According to DFT (PBE), hexagonal tungsten mononitride [P-6m2] has an average DOS within approximately ±0.2 eV of the Fermi level of 0.496 states/eV per atom and a mean carrier speed at the Fermi energy of 7.216 10⁵ m/s.